Simulation summary

crystal & case & theory & remark & result \\
\hline
an SnS-type monolayer of SnSe & at +4% biaxial strain, in a form that is relaxed from a start with the two planes slid opposite ways, and the metals close together between the chalcogens, on the polar form's lattice & PBEsol & not checked against measurements & energy relative to the polar form 278.24 meV per 4-atom cell \\
1L-GeTe in the SnS-type phase & lowest form kept from a search in a 2×2 cell, on the polar form's lattice, space group Pmn21 & r2SCAN+rVV10 & not checked against measurements; the gap closes, so it's sensitive to the k-mesh; only roughly relaxed, and may have returned to the polar or another known form & energy relative to the polar form 0.00 meV per 4-atom cell \\
SnS-type SiGeSeTe monolayer with an upper Si–Se sublayer and a lower Ge–Te sublayer & in a form that is relaxed from a start with the two planes slid opposite ways, and the metals close together between the chalcogens, on the polar form's lattice & LDA & not checked against measurements; the gap closes away from the polar form, so it's sensitive to the k-mesh; the gap closes, so it's sensitive to the k-mesh & energy relative to the polar form -295.62 meV per 4-atom cell \\
SnS-type Janus monolayer Sn$_2$SSe having Sn–S atoms on the top face and Sn–Se atoms on the bottom face & energy minimum from a 2 × 2 cell search, on the polar lattice, sym. P1 & r2SCAN+rVV10 & not checked against measurements; only roughly relaxed, and may have returned to the polar or another known form & energy relative to the polar form 27.00 meV per 4-atom cell; magnitude of the electrostatic potential step across it 0.01 V; thickness between its outer atomic planes 2.95 Å \\
an SnS-type monolayer of GeSe & in a form that is relaxed from a start with the two planes slid opposite ways, and the metals close together between the chalcogens, on the polar form's lattice & r2SCAN & not checked against measurements; the gap closes away from the polar form, so it's sensitive to the k-mesh & energy relative to the polar form -36.27 meV per 4-atom cell \\
2D SnS (monolayer, SnS prototype) & at -4% biaxial strain, in a form that is relaxed from a start with the two planes slid opposite ways, and the metals close together between the chalcogens, on the polar form's lattice & PBEsol & not checked against measurements; the gap closes, so it's sensitive to the k-mesh; it has no polar well & energy relative to the polar form 519.68 meV per 4-atom cell \\
one monolayer of PbGeTe$_2$ in the SnS structure type, oriented with Ge,Te above and Pb,Te below & high-symmetry nonpolar form, relaxed lattice & r2SCAN+rVV10 & not checked against measurements & energy relative to the polar form 100.10 meV per 4-atom cell \\
an SnS-type monolayer of Pb2SSe (Pb and S above, Pb and Se below) & in a form with no polar shift, on the polar form's lattice & r2SCAN & not checked against measurements & energy relative to the polar form 8.16 meV per 4-atom cell \\